First-principles data

## PdK2Cl4 (#123)
AM05 results
remark: doubtful
mean electron effective mass: 1.50 electron masses

## InNi2Zr (#225), lattice fixed to that of TiNi2In
DFT-PBEsol results
net magnetic moment: 0.00 μB per atom

## In2Ni2Sr (#139)
DFT-PBEsol results
lowest optical phonon at the zone centre (negative if imaginary): 99.60 cm⁻¹
resistivity from phonons at 300 K (in the basal plane): 11.58 μΩ cm
resistivity from phonons at 300 K (along c): 13.76 μΩ cm
electron-phonon coupling constant λ: 0.291
electrons' mean free path at 300 K: 9.753 nm

## Ga3Al3Ni4Ta2 (#139)
DFT-r2SCAN results
density of states within about 0.4 eV of the Fermi level: 0.402 states/eV per atom

## W3Ti2 (#166)
DFT (LDA) results
volume: 15.3 Å³ per atom

## Ru2LaSi2N (#139), +3% strain along the [110] axis, no transverse cell relaxation
DFT-HSE06 results
remark: without LO-TO splitting
highest zone-center phonon frequency: 949 cm⁻¹

## HfTa5N6 (P-6m2), on the lattice of HfZr5N6
DFT-PBEsol results
resistivity at 300 K: 60.1 μΩ cm

## Mo2Nb (#123)
DFT-HSE06 results
remark: doubtful: it includes the strain energy of another functional's geometry
formation energy: -0.11 eV per atom

## MoNi2Al (P4/mmm)
MACE-MPA-0 (machine-learned potential) results
bulk modulus: 208 GPa

## KTiF5 (Immm), on the lattice of KZrF5
BLYP+U results
remark: without LO-TO splitting
highest zone-center phonon frequency: 610 cm⁻¹

## HgBe3S3Se (R3m), +2% uniaxial strain along [11-20]
DFT-PBEsol results
static dielectric constant: 10.6

## Sr3CaHg2Ge2 (P-4m2)
DFT-HSE06 results
remark: doubtful: the gap is so narrow that the bands may be inverted
hole mass (harmonic mean over directions): 0.053 m_e